| Compound | Symmetry | Case | Functional | Remark | Result |
|---|---|---|---|---|---|
| W2MoSe2S4 | P3m1 | - | r²SCAN+rVV10 and r²SCAN | - | frequency ω of the strongest infrared-active mode 294 cm⁻¹; integrated intensity of the strongest infrared absorption band 96.6 km/mol; total integrated IR intensity 116 km/mol; highest longitudinal-optic (LO) polar mode frequency 435 cm⁻¹ |
| C40 NbSi2 | P6222 | at 600 K | r²SCAN | metallic, and in good metals electrons carry most of the heat; by r2SCAN, their part is 24 W/(m K) at 300 K; the lattice part leaves out scattering by electrons, so may be too high | lattice thermal conductivity along the a axis 10 W/mK; κ_lat (b axis) 10 W/mK; lattice thermal conductivity along [001] 12 W/mK |
| alpha-BBO (BBO) | - | - | r²SCAN | - | closest B–O contact distance 1.32 Å; closest Ba–O contact distance 2.68 Å |
| Sr3MgGeN4 | Pnna | - | r²SCAN | - | square root of the a-axis mean-square displacement of Sr at 298 K 0.083 Å; u_rms(Sr) along b at 298 K 0.091 Å; Sr c-axis RMS displacement at 298 K 0.089 Å; square root of the a-axis mean-square displacement of Mg at 298 K 0.077 Å; u_rms(Mg) along b at 298 K 0.069 Å; Mg c-axis RMS displacement at 298 K 0.085 Å |